r2SCAN predicts that Nb6Si5 (space group Ibam) has a calculated Eg of 0.0 eV. the study of a defect (r2SCAN, against HSE06's band edges) gives Fe_i in Ba2Si5N8 (space group Pmn21) a defect formation energy at mid-gap under the most favorable growth conditions of 3.85 eV and a formation energy of the interstitial with the Fermi level at midgap, referenced to the pure element of 3.85 eV. r2SCAN gives the (110) CuBC4N4 surface (space group P-43m) a surface energy σ of 0.3 J m-2. r2SCAN gives chalcopyrite-type ZnSiP2 (remark: no self-trapped carrier was found) an energy gain upon hole self-trapping of 0.00 eV. r2SCAN+rVV10 predicts that a neutral Te vacancy in Sb4AsTe7 (space group P-3m1) (Te-rich) has an E_form of 0.5 eV. r2SCAN+rVV10 gives Cu2BaSe2 (space group Pnma) a B0 of 67 GPa. r2SCAN+rVV10 gives NpHg2O4 (space group P-1) a maximum local magnetic moment of 0.98 Bohr magnetons, a Js of 0.00 T and an energy gain of the FM state over the most stable alternative spin configuration of -8 meV per magnetic atom. r2SCAN predicts that the (130) ZrHfN surface (space group Pmn21) has a work function φ of 3.1 eV. r2SCAN gives Al6NdLa (space group P-6m2) a ρ_calc of 4.24 g/cm^3, an energy above the convex hull of competing phases of 3 meV atom⁻¹ and a DOS at EF of 0.32 per eV per atom. HSE06 predicts that Lu2BaO4 (space group Cmcm) has a calculated Eg of 4.4 eV. r2SCAN predicts that Pd11IrLa28 (space group Cm) has a ΔEf of -0.5 eV per atom. r2SCAN+rVV10 predicts that the (010) CuZr6O surface (space group P-1) has a surface energy σ of 1.9 J m-2. r2SCAN gives Co4FeTiSi2 (space group P4/mmm) a ρ_calc of 7.25 g/cm^3, an energy above the convex hull of competing phases of 15 meV atom⁻¹, a cohesive energy of 5.23 eV per atom and a DOS at EF of 0.15 per eV per atom. r2SCAN gives the (311) ordered Hf0.5Zr0.5W2 surface (space group F-43m) a r2SCAN molecular adsorption energy of H2 of -0.57 eV. r2SCAN+U gives CoTeO3 (space group Pnma) a ρ_calc of 6.41 g/cm^3 and an energy above the convex hull of competing phases of 41 meV atom⁻¹. r2SCAN predicts that Zn3Au12Mn (space group P-6m2) has a ρ_calc of 16.22 g/cm^3, an energy above the convex hull of competing phases of 29 meV atom⁻¹, a cohesive energy of 3.19 eV per atom and a DOS at EF of 0.28 per eV per atom. r2SCAN predicts that Pd5MnS (space group P4/mmm) has a B0 of 156 GPa. HSE06+D3 predicts that Zn2MgS3 (space group Cmc21) has a calculated Eg of 4.0 eV. r2SCAN predicts that Bi2SrTe4 (space group R-3m) has a ρ_calc of 6.52 g/cm^3 and a cohesive energy of 2.94 eV per atom. r2SCAN gives Mo3OsSc17O36 (space group P1) an average volume per atom of 11 Å3/atom. r2SCAN predicts that SnNa2F6 (space group P42/mnm) has a dimensionless Fröhlich parameter α (electrons) of 4.47, a large electron polaron binding energy of 212.3 meV, a phonon-renormalised electron mass (Fröhlich polaron) of 2.114 m_e, a Fröhlich polaron coupling constant αh of valence-band holes of 12.94, an ε∞ (polaron model input) of 1.90 and a zero-frequency permittivity ε(0) used in polaron modelling of 4.4. r2SCAN+rVV10 gives the (110) In2ZnGeN4 surface (space group Pmn21) a valence band maximum below the vacuum level of 5.4 eV. r2SCAN gives Zn15Ge16BiP32 (space group I-4) a ΔEf of -0.2 eV per atom. r2SCAN+rVV10 gives the (001) Be3Co4Ge surface (space group P4/mmm) (no spin) a work function φ of 4.7 eV.